Calculated properties

| Compound | Space group | Theory | Calculated band-gap energy [eV] |
|---|---|---|---|
| P2Rb4Zn | R-3m | GGA-PBEsol | 0.77 |